Computed values

CoNiPdRu (Pmmm); WC; net magnetic moment μ 0.92 μB/atom